Hf2Sn3S10 in No. 164, +5.4% shear strain between [11-20] and [0001] / r²SCAN+D3(BJ) (remark: without LO-TO splitting) / highest phonon wavenumber at q = 0 (without LO–TO splitting) 366 cm-1
Cs2SbOF5 in No. 107 / SevenNet-l3i5 (machine-learned potential) (remark: without LO-TO splitting) / highest phonon wavenumber at q = 0 (without LO–TO splitting) 774 cm-1
AlInSbBi in Pmm2, -0.8% biaxial strain in the (010) plane / PET-OMAD-S+D3(BJ) (machine-learned potential) (remark: without LO-TO splitting) / highest phonon wavenumber at q = 0 (without LO–TO splitting) 307 cm-1
AlInGa2S4Se2 in No. 1, +2.4% uniaxial strain along [010] / DFT-HSE06 (remark: without LO-TO splitting) / highest phonon wavenumber at q = 0 (without LO–TO splitting) 434 cm-1
Pt5Ga in No. 189 / PET-OMat-S (machine-learned potential) (remark: without LO-TO splitting) / highest phonon wavenumber at q = 0 (without LO–TO splitting) 175 cm-1
InAl4As2P3 in No. 160 / GFN1-xTB (tight binding) (remark: without LO-TO splitting) / highest phonon wavenumber at q = 0 (without LO–TO splitting) 428 cm-1
HgBiOS in C2 / MACE-MPA-0 (machine-learned potential) (remark: without LO-TO splitting) / highest phonon wavenumber at q = 0 (without LO–TO splitting) 475 cm-1
RbNaI2O6 in No. 6 / SevenNet-l3i5 (machine-learned potential) (remark: without LO-TO splitting) / highest phonon wavenumber at q = 0 (without LO–TO splitting) 767 cm-1
Be4ZnSe5 in No. 119 / SevenNet-l3i5 (machine-learned potential) (remark: without LO-TO splitting) / highest phonon wavenumber at q = 0 (without LO–TO splitting) 570 cm-1
Ba2AuP in Fm-3m, -1.5% biaxial strain in the (111) plane / DFT-r2SCAN (remark: without LO-TO splitting) / highest phonon wavenumber at q = 0 (without LO–TO splitting) 152 cm-1
ZnBr2 in P-3m1 / rVV10 (remark: without LO-TO splitting) / highest phonon wavenumber at q = 0 (without LO–TO splitting) 183 cm-1
B3NP2 in Imm2, +2.4% uniaxial strain along [001] / DFT-r2SCAN (remark: without LO-TO splitting) / highest phonon wavenumber at q = 0 (without LO–TO splitting) 942 cm-1